First-principles data

| Crystal | Symmetry | Method | Result |
|---|---|---|---|
| Sr₂BiAmO₆ | P2₁/c | DFT-r2SCAN | magnitude of ms(Am) with SOC 3.93 μ_B |
| Ca4PtN | C2/c | DFT-r2SCAN | bulk modulus K 49 GPa |
| LaY₂Cu₃ | P4/mmm | DFT-r2SCAN | bare Drude plasma energy 4.92 eV; lowest unscreened intraband plasma energy over electric-field directions 4.07 eV; lowest bulk plasmon energy 10.25 eV; negative of the ratio of the real to the imaginary part of the permittivity at 633 nm 0.38; percentage of solar radiation absorbed by an opaque slab 39 %; fraction of daylight transmitted by a 10-nm-thick film 43 % |
| Gd₂RuOsP₂O₂ | P4̄m2 | DFT-r2SCAN | imaginary part of the interband dielectric function at 3 eV 7.9; imaginary part of the interband dielectric function at 5 eV 3.7 |